DFT results

wurtzite ZnO, copper–aluminum defect pair (Cu_Zn–Al_Zn), charge +1, spin 1/2, about Cs symmetry, nucleus: Cu with 4 O at 1.92 to 2.18 Å, part of the defect and with the most spin by HSE06 (remark: not checked against measurements) → CQ(⁶³Cu) 126 MHz, ηQ 0.22